DFT results

Formula  Space group  Functional  Result
Ca3BN3  P4/mmm  G₀W₀@r²SCAN  minimum vertical band gap from one-shot GW with spin-orbit coupling 1.73 eV; calculated difference between the direct and fundamental band gaps (G0W0+SOC) 0.01 eV
Ga2BaGeSe6  P1  r²SCAN+rVV10  volume 26.6 Å^3/atom